MgSnC2O6 (R-3), Al substituting for C, 1 in 14 by r2SCAN -> total spin magnetic moment of the cell 1 μB, max. atomic spin moment ms 0.065 μB
Sc3BiS6 (P2_1/m), (010) surface plane, 5.6 Å film by r2SCAN+rVV10 -> VBM depth below vacuum 6.48 eV
LiBa5Nb4O15 (R-3m), neutral Nb interstitial, 25-atom cell, from the pure elements by HSE06 (remark: doubtful: it includes the strain energy of another functional's geometry) -> ΔEf 4.23 eV
MnIrPt2 (P4/mmm), Mn_Ir^{0} center, 32-atom cell by PBEsol -> electronic density of states near the Fermi level (within about 0.4 eV) 0.883 states/eV per atom, spin polarization near EF 1.02 %, max. atomic spin moment ms 3.536 μB
SrIrIn2 (Cmcm), (001) surface plane, 8.0 Å film by r2SCAN+SOC -> electronic density of states near the Fermi level (within about 0.2 eV) 0.521 states/eV per atom
CsSc2F7 (Cmmm), F_i^{0} center, 30-atom cell, from the pure elements by SevenNet-0+D3(BJ) (machine-learned potential) -> ΔEf -0.46 eV
1T-HfTe2 (P-3m1), Se substituting for Te, 1 in 18 by LDA+SOC -> electronic density of states near the Fermi level (within about 0.4 eV) 0.314 states/eV per atom
FrOsF6 (R-3), V_F^{0} center, 24-atom cell by r2SCAN (remark: doubtful: the run may have ended in a false, metastable or unconverged electronic or spin state) -> calculated widest band gap in the vicinity of the Fermi level 0.786 eV, calculated E_LUMO − E_HOMO 0.786 eV
SrIrCuZn (R3m), (11-20) surface plane, 4.3 Å film by mBEEF -> calculated electronic band gap 0.00 eV
Zr4Ni4LiAg (P4/m) by LDA (remark: doubtful: it includes the strain energy of another functional's geometry) -> formation energy per atom -0.35 eV atom⁻¹
Y5ScN6 (C2/m), P_N center (site 2 of 2), 1 in 24 by r2SCAN+D3(BJ)-ATM -> substitution energy 2.37 eV
LaYAgAl (F-43m), (110) surface plane, 10.4 Å film by r2SCAN+rVV10 -> workfunction 3.29 eV